Calculated properties

Compound & Space group & System & Functional & Remark & net magnetization [μB per atom] \\
\hline
Zr3VTe8 & R-3m & isolated sheet, 2 layers thick & HSE06+D3(BJ) & - & 0.1 \\
NbFeS5 & P21/m & sheet, 2 layers & HSEsol & doubtful: the cells may be in different spin or electronic states, so their differences needn't come from the stated change & 0.2 \\
ScInCrF6 & C2 & - & TASK & - & 0.4 \\
cubic K2ReBr6 & - & - & DFT (PBEsol) & not the ground state & 0.3 \\
Pu2O3 & P-3m1 & - & r2SCAN meta-GGA & - & 2.0 \\
Co5InRhNi & Pm & - & SOGGA & - & 1.1 \\
ScNiC2 & - & (100) film, about 8 Å thick, with Fe for the outermost Ni & HSE06 hybrid DFT & - & 0.3 \\
VSe2 & P63/mmc & isolated sheet, 4 layers thick & DFT-LDA & - & 0.1 \\
VCr2Mn(110) slab & F-43m & 8.0-Å-thick slab & DFT (PBEsol) & doubtful & 0.1 \\
Fe4Al3 & - & (001) film, about 10 Å thick ({100} on the underlying cubic axes), with Si for the outermost Al & WC & - & 1.2 \\
Fe5PtPdNi3(010) slab & Amm2 & 5.4-Å-thick slab & r2SCAN meta-GGA & - & 1.8 \\
Mn2CoZn & P4mm & - & v2-sregTM & - & 1.3 \\
V2Ni3 & Cmcm & - & HSE06 hybrid DFT & - & 0.7 \\
rhombohedral HoOF(10-11) slab & - & 6.4-Å-thick slab & HSE06 hybrid DFT & - & 1.3 \\
Heusler UNi2Sn(110) slab & - & 4.5-Å-thick slab & r2SCAN meta-GGA & - & 0.5 \\
Cs4IrO4 & C2/m & - & DFT (PBEsol) & - & 0.3 \\
V4SbSe8(001) slab & F-43m & 5.1-Å-thick slab & DFT (PBEsol) & - & 0.3 \\
RbLiRuF6(11-20) slab & P312 & 10.6-Å-thick slab & HSE06 hybrid DFT & - & 0.3 \\
Nb2VSe4(010) slab & C2/m & 6.9-Å-thick slab & DFT-LDA & not the ground state & 0.4 \\
EuRu2As2 & - & slab cut parallel to the (101) plane, ca. 8 Å thick, outermost arsenic exchanged for phosphorus & HSE06 hybrid DFT & - & 1.5 \\
Ag2Cr2SiS6(010) slab & C2/m & 5.1-Å-thick slab & r2SCAN+rVV10 & not the ground state & 0.5 \\
Fe6Pd8CoNi & Cmmm & - & HISS & - & 1.6 \\
CsYMnBr6(11-20) slab & P312 & 10.5-Å-thick slab & HISS & - & 0.6 \\
Heusler TaCo2Ga & - & - & BEEF-vdW & - & 0.5 \\
M'-type GdTaO4(010) slab & - & 10.9-Å-thick slab & r2SCAN meta-GGA & - & 1.2 \\
NbFeNi2 & I4/mmm & - & DFT (PBEsol) & - & 0.4 \\
CoCuAl(100) slab & P21/m & 7.7-Å-thick slab & DFT (PBEsol) & - & 0.4 \\
GdPdBi & - & (110) film, about 12 Å thick, with La for the outermost Gd & HSE12s & - & 1.4 \\
TaFeGe(11-20) slab & P63mc & 6.1-Å-thick slab & r2SCAN meta-GGA & - & 0.7 \\
RuCo3 & P-3m1 & - & HSE06 hybrid DFT & - & 1.5 \\
Zr2VSe6 & C2/m & - & HSE03 & - & 0.2 \\
LiMgPdSn-type CrFeCoGe(110) slab & - & 4.0-Å-thick slab & HSE06 hybrid DFT & - & 2.2 \\